{"formula": "bare Ru(0001)", "case": "F atom (bonded to C, and to Ru of the surface) of intact adsorbed CH3F, coverage 0.99 per nm²", "xc": "PBEsol ΔSCF on r2SCAN+rVV10 geometries", "remark": "its lab check passed, but had no case like this", "F 1s core-level binding energy (CLBE, Fermi-level reference, aligned to one measured peak) [eV]": 686.25}
{"formula": "cyclo[CH(SiI3)CHCHCHCH] adsorbed on Si-terminated MnP-type RhSi(011) (axes b < a < c)", "xc": "r2SCAN+rVV10//rev-vdW-DF2", "remark": "the same calculation in rev-vdW-DF2 missed its lab check", "adsorption energy ΔE_ads (exothermic negative) [eV]": -2.14, "formation energy relative to HI(g), SiH4(g), CH4(g) and H2(g) [eV]": 2.35}